Simulation summary

With r²SCAN, we obtain for an isolated [2-1-10] wire in vacuum, 0.97 nm in diameter, of hexagonal Re (P6_3/mmc, hexagonal) (periodic cell containing 14 atoms) a share of the bulk's bonds lost in the ideal cut (bonds of up to 3.29 Å) of 25 % and a share of undercoordinated atoms in the ideal cut of 71 %.
Calculations on an isolated [001] wire in vacuum, 1.07 nm in diameter, of orthorhombic IrSi (Pnma, orthorhombic) (40-atom Ir20Si20 repeat unit) with r²SCAN yield a share of the bulk's bonds lost in the ideal cut (bonds of up to 2.89 Å) of 24 % and a share of undercoordinated atoms in the ideal cut of 65 %.
With r²SCAN, we obtain for an isolated [100] wire in vacuum, 0.64 nm in diameter, of orthorhombic PdSi (Pnma, orthorhombic) (12-atom Pd6Si6 repeat unit) a share of the bulk's bonds lost in the ideal cut (bonds of up to 2.93 Å) of 37 % and a share of undercoordinated atoms in the ideal cut of 92 %.
Calculations on an isolated [110] wire in vacuum, 0.47 nm in diameter, of cubic Al2Au (Fm-3m, cubic) (4-atom Al3Au repeat unit) with r²SCAN yield a share of the bulk's bonds lost in the ideal cut (bonds of up to 3.12 Å) of 58 % and a share of undercoordinated atoms in the ideal cut of 100 %.
Calculations on an isolated [001] wire in vacuum, 1.32 nm in diameter, of orthorhombic Si2Zr (Cmcm, orthorhombic) (30-atom Zr10Si20 repeat unit) with r²SCAN yield a share of the bulk's bonds lost in the ideal cut (bonds of up to 3.27 Å) of 18 % and a share of undercoordinated atoms in the ideal cut of 67 %.
Calculations on an isolated [10-10] wire in vacuum, 0.78 nm in diameter, of hexagonal Ti (P6_3/mmc, hexagonal) (periodic cell containing 14 atoms) with r²SCAN yield a share of the bulk's bonds lost in the ideal cut (bonds of up to 3.45 Å) of 36 % and a share of undercoordinated atoms in the ideal cut of 93 %.